Simulation summary

Mg4FeRh5 [P4/mmm] by r2SCAN → bandwidth of hyperbolic dispersion 0.00 eV, average interband contribution to Im(ε) in the 800–2500 nm range 29
Sn$_6$Pd$_6$Ca [Immm, no. 71] by r2SCAN → bandwidth of hyperbolic dispersion 0.00 eV, average interband contribution to Im(ε) in the 800–2500 nm range 39
Zr$_4$C$_3$N [R$\bar{3}$m, no. 166] by r2SCAN → bandwidth of hyperbolic dispersion 0.00 eV, average interband contribution to Im(ε) in the 800–2500 nm range 14
AuPt$_2$Mg$_4$ [R$\bar{3}$m, no. 166] by r2SCAN → bandwidth of hyperbolic dispersion 0.00 eV, average interband contribution to Im(ε) in the 800–2500 nm range 36
Ca3LaIn2 [Pmc21] by r2SCAN → bandwidth of hyperbolic dispersion 0.00 eV, average interband contribution to Im(ε) in the 800–2500 nm range 32
Ba2Au3ZnIn4 [P-4m2] by r2SCAN → bandwidth of hyperbolic dispersion 0.00 eV, average interband contribution to Im(ε) in the 800–2500 nm range 26
NbTa$_3$C$_2$As$_2$ [P3m1, no. 156] by r2SCAN → bandwidth of hyperbolic dispersion 0.00 eV, average interband contribution to Im(ε) in the 800–2500 nm range 28
Zr4ZnC2Sb [P-6m2] by r2SCAN → bandwidth of hyperbolic dispersion 0.00 eV, average interband contribution to Im(ε) in the 800–2500 nm range 40
GaCuPtNi [Pmmm, no. 47] by r2SCAN → bandwidth of hyperbolic dispersion 0.00 eV, average interband contribution to Im(ε) in the 800–2500 nm range 55
Zr4NiGa [I422] by r2SCAN → bandwidth of hyperbolic dispersion 0.00 eV, average interband contribution to Im(ε) in the 800–2500 nm range 58
In$_5$Pd$_2$Mg$_4$ [P2/m, no. 10] by r2SCAN → bandwidth of hyperbolic dispersion 0.00 eV, average interband contribution to Im(ε) in the 800–2500 nm range 68
Sn$_2$AuS [R$\bar{3}$m, no. 166] by r2SCAN → bandwidth of hyperbolic dispersion 0.00 eV, average interband contribution to Im(ε) in the 800–2500 nm range 38
Y3MgCuAu2In2 [Amm2] by r2SCAN → bandwidth of hyperbolic dispersion 0.00 eV, average interband contribution to Im(ε) in the 800–2500 nm range 32
Ba2RhIrIn4 [Amm2] by r2SCAN → bandwidth of hyperbolic dispersion 0.00 eV, average interband contribution to Im(ε) in the 800–2500 nm range 31
CaSc3Pt4 [P4/mmm] by r2SCAN → bandwidth of hyperbolic dispersion 0.00 eV, average interband contribution to Im(ε) in the 800–2500 nm range 24
GaZnAg$_2$S$_4$ [I$\bar{4}$, no. 82] by r2SCAN → bandwidth of hyperbolic dispersion 0.00 eV, average interband contribution to Im(ε) in the 800–2500 nm range 4.8
PdCaSr [Pnma, no. 62] by r2SCAN → bandwidth of hyperbolic dispersion 0.00 eV, average interband contribution to Im(ε) in the 800–2500 nm range 33
Zn$_6$PtIr$_2$ [P6/mmm, no. 191] by r2SCAN → bandwidth of hyperbolic dispersion 0.00 eV, average interband contribution to Im(ε) in the 800–2500 nm range 30
Pd$_4$CaGe$_2$ [P4$_2$/mnm, no. 136] by r2SCAN → bandwidth of hyperbolic dispersion 0.00 eV, average interband contribution to Im(ε) in the 800–2500 nm range 38
AgIrSr$_2$N [P4/mmm, no. 123] by r2SCAN → bandwidth of hyperbolic dispersion 0.19 eV, average interband contribution to Im(ε) in the 800–2500 nm range 8.5
Ni2PdTe2 [C2/c] by r2SCAN → bandwidth of hyperbolic dispersion 0.00 eV, average interband contribution to Im(ε) in the 800–2500 nm range 34
AgCuCa$_4$ [C2/c, no. 15] by r2SCAN → bandwidth of hyperbolic dispersion 0.00 eV, average interband contribution to Im(ε) in the 800–2500 nm range 34
AlGa$_2$Ca$_2$ [C2/m, no. 12] by r2SCAN → bandwidth of hyperbolic dispersion 0.00 eV, average interband contribution to Im(ε) in the 800–2500 nm range 24
AuPtY$_2$ [Amm2, no. 38] by r2SCAN → bandwidth of hyperbolic dispersion 0.00 eV, average interband contribution to Im(ε) in the 800–2500 nm range 38